First-principles data

GGA-PBE predicts that HgZnSe2 (P6_3mc) (remark: doubtful) has an elastic constant C44 of 16.14 GPa, a Poisson's ratio (Hill average) of 0.338, a longitudinal speed of sound in a polycrystal of 3.313 km/s, a transverse speed of sound in a polycrystal of 1.640 km/s and an elastic Debye temperature of 182.7 K.